DFT results

We ran HSE06@PBE on the (10-10) surface of wurtzite BP (P63mc) (8.3 Å film) and found that its electron affinity is 4.06 eV.